With r²SCAN+rVV10, we obtain for the reaction Ru(EtCp)(dmpd) → Ru(EtCp)* + dmpd* (Ru(EtCp)(dmpd) = (2,4-dimethylpentadienyl)(ethylcyclopentadienyl)ruthenium) on bare cubic-phase TaN(100) with a distortion (slab cell with a surface area of 1.54 nm²) (remark: a structure isn't fully relaxed; an unconfirmed saddle; the ideal slab's distortion is peculiar to this cell) a Bader charge of the reacting Ta atom at the transition state of 2.01 e and a Bader charge of the reacting Ru atom at the transition state of 0.53 e.